Computed values

With r²SCAN, we obtain for monoclinic CeGd4P5 in C2/m, No. 12 a total magnetic moment per atom of 0.00 μ_B/atom. Calculations on C18H30CoN8O10 in P-1 with r²SCAN+rVV10 yield a total magnetic moment per atom of 0.04 μ_B/atom.